Ge, S–O complex (S_Ge–Oᵢ), at the measured lattice, charge +2, Cs symmetry, atom: the defect's S, with 4 Ge and 1 O as neighbours / r2SCAN meta-GGA / Einstein frequency along the stiffest axis (all other atoms fixed) 291 cm-1 / Einstein wavenumber along the intermediate principal axis (all other atoms fixed) 215 cm-1 / lowest principal Einstein frequency of the atom with the rest of the lattice held fixed 204 cm-1